Calculated properties

ferroelectric orthorhombic HfO$_2$ by DFT-HSE06 => longest center-to-vertex distance in the Hf coordination polyhedron 2.252 Å
TiHf$_2$TaSi$_4$ (#47) by DFT-r2SCAN => longest center-to-vertex distance in the Hf coordination polyhedron 3.041 Å